First-principles data

[PBEsol ΔSCF on r2SCAN+rVV10 geometries] bare Cu(110), C atom (in C2H6Al; bonded to 3 H and Al) of the adsorbed product of the step AlMe3 → AlMe2* + Me*, coverage 0.93 per nm² (remark: its lab check passed, but had no case like this; the product may have lower forms): C 1s core-level binding energy (CLBE, Fermi-level reference, aligned to one measured peak) = 283.43 eV
[PBEsol ΔSCF on r2SCAN+rVV10 geometries] unpassivated diamond (100) 2×1 with symmetric dimers, surface C atom (bonded to 3 C, and to C of the adsorbate; level with the adsorbate-free surface's top heavy atom) beside reacted acetic acid (split into C2H3O2 (on C) and H (on C)), surface coverage 0.99 nm⁻² (remark: other products may be lower): C 1s core-level binding energy (CLBE, from the surface's pre-adsorption vacuum level, aligned to one measured peak) = 290.52 eV, C 1s BE shift from the substrate signal = -0.54 eV
[PBEsol ΔSCF on r2SCAN+rVV10 geometries] clean C54 TiSi2(001) surface, C atom (bonded to 3 H, and to Si of the surface) of intact adsorbed CH3, surface coverage 0.64 nm⁻² (remark: its lab check passed, but had no case like this; the thin slab distorts; the surface is metastable, as it has a lower form): C 1s core-level binding energy (CLBE, Fermi-level reference, aligned to one measured peak) = 284.34 eV
[r2SCAN ΔSCF on r2SCAN+rVV10 geometries] hydroxylated monoclinic ZrO2(-111) surface (4.5 bridging OH/nm²), C atom (bonded to 3 H and N; one of 2 alike) of intact adsorbed HNMe2, surface coverage 0.75 nm⁻² (remark: its lab check passed, but had no case like this): C 1s core-level binding energy (CLBE, from the surface's pre-adsorption vacuum level, aligned to one measured peak) = 290.64 eV
[PBEsol ΔSCF on r2SCAN+rVV10 geometries] bare GaAs(110) surface, C atom (bonded to H, O and 2 C) of intact adsorbed AlMe2(OiPr), surface coverage 0.74 nm⁻² (remark: its lab check passed, but had no case like this): C 1s core-level binding energy (CLBE, from the surface's pre-adsorption vacuum level, aligned to one measured peak) = 291.24 eV
[PBEsol ΔSCF on r2SCAN+rVV10 geometries] HfO2(-111) (monoclinic, hydroxylated, 2.3 terminal OH + 2.3 bridging OH + 2.3 H2O per nm²), C atom (in C6H19HfN3; bonded to 3 H and N; C-N 1.46 Å; one of 4 alike) of reacted Hf(NMe2)4 (split into C6H19HfN3 (with H from the slab, on Hf and O) and C2H7N (with H from the slab, with no bond to the surface)), surface coverage 0.76 nm⁻² (remark: its lab check passed, but had no case like this; other products may be lower): C 1s core-level binding energy (CLBE, from the surface's pre-adsorption vacuum level, aligned to one measured peak) = 289.86 eV
[PBEsol ΔSCF on r2SCAN+rVV10 geometries] bare Al(111) slab, C atom (in C4H10AlO; bonded to 3 H and C; one of 2 alike) of the adsorbed product of the step AlMe2(OiPr) → AlMe(OiPr)* + Me*, surface coverage 0.91 nm⁻² (remark: its lab check passed, but had no case like this; the product may have lower forms; the hole is probably overscreened in this small cell): C 1s core-level binding energy (CLBE, Fermi-level reference, aligned to one measured peak) = 285.46 eV
[HSE06 ΔSCF on r2SCAN+rVV10 geometries] Si0.5Ge0.5(100)-2×1 with 1 ML of H (one on every dimer atom), C atom (in C4H12NSi; bonded to 3 H and C; one of 2 alike) of the adsorbed product of the step Si-H* + SiH2(NEt2)2 → Si-SiH2(NEt2)* + HNEt2, surface coverage 0.82 nm⁻² (remark: its lab check passed, but had no case like this; one random arrangement of the alloy; the product may have lower forms): C 1s core-level binding energy (CLBE, from the surface's pre-adsorption vacuum level, aligned to one measured peak) = 289.41 eV
[r2SCAN ΔSCF on r2SCAN+rVV10 geometries] clean Y2O3(111) (bixbyite, space group Ia-3), C atom (in CH3O; bonded to 3 H and O) of reacted MeOH (split into CH3O (on Y) and H (on O)), surface coverage 0.52 nm⁻² (remark: its lab check passed, but had no case like this; other products may be lower): C 1s core-level binding energy (CLBE, from the surface's pre-adsorption vacuum level, aligned to one measured peak) = 291.29 eV
[HSE06 ΔSCF on r2SCAN+rVV10 geometries] hydroxylated α-Al2O3(0001) slab carrying 15.3 bridging OH groups per square nanometer of surface, C atom (bonded to H, O and 2 C; one of 3 alike) of intact adsorbed Al(OiPr)3, surface coverage 0.73 nm⁻² (remark: its lab check passed, but had no case like this): C 1s core-level binding energy (CLBE, from the surface's pre-adsorption vacuum level, aligned to one measured peak) = 290.89 eV
[r2SCAN ΔSCF on r2SCAN+rVV10 geometries] bare Ta(110) slab, C atom (in C5H12AlO; bonded to 3 H and C) of reacted AlMe2(OiPr) (split into C5H12AlO (on Ta) and H (on Ta)), surface coverage 0.81 nm⁻² (remark: its lab check passed, but had no case like this; other products may be lower): C 1s core-level binding energy (CLBE, Fermi-level reference, aligned to one measured peak) = 285.22 eV
[r2SCAN ΔSCF on r2SCAN+rVV10 geometries] bare Pt(111) slab, C atom (bonded to 3 H and C; C-C 1.51 Å) of intact adsorbed acetylacetone (enol), surface coverage 0.94 nm⁻² (remark: its lab check passed, but had no case like this): C 1s core-level binding energy (CLBE, Fermi-level reference, aligned to one measured peak) = 284.05 eV
[r2SCAN ΔSCF on r2SCAN+rVV10 geometries] bare β-Si3N4(0001), C atom (bonded to O and Co, and to N of the surface; one of 2 alike) of intact adsorbed CoCp(CO)2, coverage 0.67 per nm² (remark: its lab check passed, but had no case like this; the surface is metastable, as it has a lower form; less sure, as electrons probably drifted into a level that the hole pulls down): C 1s core-level binding energy (CLBE, from the surface's pre-adsorption vacuum level, aligned to one measured peak) = 292.73 eV
[RPBE ΔSCF on r2SCAN+rVV10 geometries] bare W(110) slab, C atom (bonded to 2 H, C and Ru, and to W of the surface) of intact adsorbed RuCpEt(CO)2, surface coverage 0.88 nm⁻² (remark: its lab check passed, but had no case like this): C 1s core-level binding energy (CLBE, Fermi-level reference, aligned to one measured peak) = 284.08 eV
[HSE06 ΔSCF on r2SCAN+rVV10 geometries] Ge(100)-(2×1), with one OH and one H on each dimer, and every OH on the same side of the row, C atom (in C5H2F6O2; bonded to O and 2 C, and to O of the surface) of reacted hexafluoroacetylacetone (enol) (turned into C5H3F6O3 (with OH from the slab, on Ge)), coverage 0.78 per nm² (remark: its lab check passed, but had no case like this; other products may be lower): C 1s core-level binding energy (CLBE, from the surface's pre-adsorption vacuum level, aligned to one measured peak) = 293.31 eV
[PBEsol ΔSCF on r2SCAN+rVV10 geometries] (101) surface of α-cristobalite SiO2 with a single-silanol density of 4.9 nm⁻², C atom (in C8H21N2Sn; bonded to 3 H and N; one of 4 alike) of the adsorbed product of the step O-H* + Sn(tBu)(NMe2)3 → O-Sn(tBu)(NMe2)2* + HNMe2, surface coverage 0.61 nm⁻² (remark: its lab check passed, but had no case like this; the product may have lower forms): C 1s core-level binding energy (CLBE, from the surface's pre-adsorption vacuum level, aligned to one measured peak) = 291.34 eV
[PBEsol ΔSCF on r2SCAN+rVV10 geometries] bare Ru(0001) slab, C atom (in C7H9; bonded to 2 H and 2 C) of the adsorbed product of the step Ru(EtCp)2 → Ru(EtCp)* + EtCp*, surface coverage 0.99 nm⁻² (remark: its lab check passed, but had no case like this; the product may have lower forms): C 1s core-level binding energy (CLBE, Fermi-level reference, aligned to one measured peak) = 285.10 eV
[r2SCAN ΔSCF on r2SCAN+rVV10 geometries] bare InP(110) surface, C atom (in C2H6Al; bonded to 3 H and Al; C-Al 1.98 Å) of the adsorbed product of the step AlMe3 → AlMe2* + Me*, surface coverage 0.68 nm⁻² (remark: its lab check passed, but had no case like this; the product may have lower forms): C 1s core-level binding energy (CLBE, from the surface's pre-adsorption vacuum level, aligned to one measured peak) = 288.54 eV
[RPBE ΔSCF on r2SCAN+rVV10 geometries] bare Ir(111) slab, C atom (bonded to 2 C and Co, and to Ir of the surface) of intact adsorbed dicobalt hexacarbonyl tert-butylacetylene, surface coverage 0.63 nm⁻² (remark: its lab check passed, but had no case like this; partly dissociated, with a bond stretched by over 18%; at best metastable, as a reacted form is lower): C 1s core-level binding energy (CLBE, Fermi-level reference, aligned to one measured peak) = 283.72 eV
[RPBE ΔSCF on r2SCAN+rVV10 geometries] bare Mo(110), C atom (bonded to H, 2 C and Ni, and to Mo of the surface; one of 2 alike) of intact adsorbed NiCp2, coverage 0.89 per nm² (remark: its lab check passed, but had no case like this; partly dissociated, with a bond stretched by over 18%; at best metastable, as a reacted form is lower): C 1s core-level binding energy (CLBE, Fermi-level reference, aligned to one measured peak) = 284.17 eV
[PBEsol ΔSCF on r2SCAN+rVV10 geometries] bare AlN(10-10) surface, C atom (in C6H18N3Ti; bonded to 3 H and N; C-N 1.47 Å; one of 5 alike) of the adsorbed product of the step Ti(NMe2)4 → Ti(NMe2)3* + NMe2*, surface coverage 1.08 nm⁻² (remark: its lab check passed, but had no case like this; the product may have lower forms): C 1s core-level binding energy (CLBE, from the surface's pre-adsorption vacuum level, aligned to one measured peak) = 290.76 eV
[r2SCAN ΔSCF on r2SCAN+rVV10 geometries] Si(100)-(2×1) slab with one NH2 at the same end of every dimer in a row and one H at the opposite end, C atom (in CH2O2; bonded to H and 2 O, and to Si of the surface) of reacted HCOOH (inserted into a surface Si-Si bond), surface coverage 0.85 nm⁻² (remark: other products may be lower): C 1s core-level binding energy (CLBE, from the surface's pre-adsorption vacuum level, aligned to one measured peak) = 291.33 eV
[HSE06 ΔSCF on r2SCAN+rVV10 geometries] clean In2O3(111) (bixbyite, space group Ia-3), C atom (bonded to 3 H and O) of intact adsorbed MeOH, surface coverage 0.56 nm⁻²: C 1s core-level binding energy (CLBE, from the surface's pre-adsorption vacuum level, aligned to one measured peak) = 292.03 eV
[r2SCAN ΔSCF on r2SCAN+rVV10 geometries] bare GaN(10-10) surface, C atom (bonded to F and 2 C, and to Ga of the surface; one of 2 alike) of intact adsorbed hexafluorobutadiene, surface coverage 1.01 nm⁻² (remark: its lab check passed, but had no case like this): C 1s core-level binding energy (CLBE, from the surface's pre-adsorption vacuum level, aligned to one measured peak) = 290.92 eV
[HSE06 ΔSCF] SiO2 on Si(001), added C atom (bonded to 3 H at 1.08 to 1.09 Å and 1 O at 1.42 Å; 4.8 Å into the amorphous SiO2 from the interface) at an O dangling bond (backed by one Si) with added CH3 (charge 0; 4.8 Å into the amorphous SiO2 from the interface) in a stack (remark: atoms' shifts narrowly missed their lab check; one small model of the interface): Si-VBM-referenced C 1s binding energy Eb with single-line calibration to experiment = 285.85 eV
[r2SCAN ΔSCF on r2SCAN+rVV10 geometries] hydroxylated w-ZnO(0001) with a bridging OH coverage of 5.6 nm⁻², C atom (in C2H5OZn; bonded to 3 H and C) of the adsorbed product of the step O-ZnEt* + N2O → O-Zn(OEt)* + N2 (earlier: ZnEt2 binds at O-H and loses Et as C2H6), surface coverage 0.92 nm⁻² (remark: its lab check passed, but had no case like this; the slab has an unscreened polarization field; the slab's own field lowers the top's lines by roughly 0.2 eV against the substrate's; the product may have lower forms): C 1s core-level binding energy (CLBE, from the surface's pre-adsorption vacuum level, aligned to one measured peak) = 287.94 eV
[RPBE ΔSCF on r2SCAN+rVV10 geometries] bare Rh(111), C atom (bonded to H, 2 C and Ru; C-C 1.49 to 1.50 Å, C-Ru 2.16 Å) of intact adsorbed RuCp2, coverage 1.01 per nm² (remark: its lab check passed, but had no case like this; partly dissociated, with a bond stretched by over 18%; at best metastable, as a reacted form is lower): C 1s core-level binding energy (CLBE, Fermi-level reference, aligned to one measured peak) = 283.71 eV
[r2SCAN ΔSCF on r2SCAN+rVV10 geometries] clean (010) surface of β-Ga2O3, C atom (in CH3; bonded to 3 H, and to Ga of the surface) of reacted AlMe2Cl (split into CH3AlCl (on Ga and O) and CH3 (on Ga)), surface coverage 0.73 nm⁻² (remark: its lab check passed, but had no case like this; the surface is metastable, as it has a lower form; other products may be lower): C 1s core-level binding energy (CLBE, from the surface's pre-adsorption vacuum level, aligned to one measured peak) = 289.12 eV
[r2SCAN ΔSCF on r2SCAN+rVV10 geometries] bare Pd(111) slab, C atom (in C2H5Zn; bonded to 3 H and C) of the adsorbed product of the step ZnEt2 → ZnEt* + Et*, surface coverage 0.95 nm⁻² (remark: its lab check passed, but had no case like this; the product may have lower forms): C 1s core-level binding energy (CLBE, Fermi-level reference, aligned to one measured peak) = 283.88 eV
[r2SCAN ΔSCF on r2SCAN+rVV10 geometries] bare TiN(100), C atom (in C3H7O; bonded to 3 H and C; one of 2 alike) of the adsorbed product of the step Ti(OiPr)4 → Ti(OiPr)3* + OiPr*, coverage 0.86 per nm² (remark: its lab check passed, but had no case like this; not fully relaxed in its magnetic state; the product may have lower forms; a charge-transfer final state, so the main line may lie higher): C 1s core-level binding energy (CLBE, Fermi-level reference, aligned to one measured peak) = 286.23 eV
[PBEsol ΔSCF on r2SCAN+rVV10 geometries] OH-terminated amorphous InGaZnO4 (6.9 OH nm⁻²), C atom (in C8H23N2Si; bonded to 3 H and C; one of 4 alike) of reacted SiH2(NEt2)2 (turned into C8H23N2Si (with H from the slab, on Ga and O)), surface coverage 0.43 nm⁻² (remark: its lab check passed, but had no case like this; one small patch, and a learned potential made the glass; the surface is metastable, as it has a lower form; other products may be lower): C 1s core-level binding energy (CLBE, from the surface's pre-adsorption vacuum level, aligned to one measured peak) = 289.81 eV
[r2SCAN ΔSCF on r2SCAN+rVV10 geometries] bare NiSi (010) substrate (Pnma axes, b < a, c), C atom (bonded to H, C and N, and to Ni of the surface) of intact adsorbed pyrrole, surface coverage 0.89 nm⁻² (remark: its lab check passed, but had no case like this; the thin slab distorts; the surface is metastable, as it has a lower form): C 1s core-level binding energy (CLBE, Fermi-level reference, aligned to one measured peak) = 285.45 eV